DFT results

Formula	System	Theory	a_iso(¹¹B) [MHz]	¹¹B anisotropic hyperfine constant b (A∥ = a + 2b) [MHz]	¹¹B nuclear quadrupole coupling eQV_zz/h [MHz]	Site spin magnetisation (Voronoi-cell integration) [electrons]
zinc-blende BN	Nᵢ defect, charge 0, spin 1/2, about D2 symmetry, nucleus: B with 4 N at 1.56 to 1.59 Å, 2.84 Å from the atom with the most spin, mean of 4 alike	DD-PBE0 on HSE06 geometries	0.64	0.82	-0.11	0.000